Calculated properties

When InCuPI in I2_12_12_1, No. 24 (sheared by +3% between the [010] and [001] axes) is calculated with revPBE, the energy relative to the unstrained cell is 0.861 meV/atom and the shear stress is 0.329 GPa.
We ran PET-MAD-S 1.6 (machine-learned potential) on Cu3TaTi2 in P3m1, No. 156 (under an applied pressure of 15 GPa) and found that its volume is 13.3 Å³/atom.
When rubidium manganese tribromide in P6_3/mmc, No. 194 (ferromagnetic (0001) planes stacked antiferromagnetically) is calculated with PBE, the magnetic moment is 0.00 μB/atom.
When SnCaO2S in P4/mmm, No. 123 is calculated with PBEsol, the lowest optical phonon at the zone centre (negative if imaginary) is -224.9 cm⁻¹.